DFT (r2SCAN) run on O8Rb3Ta (space group I-42m, tetragonal), (101) facet finished: E_surf = 0.3 J/m²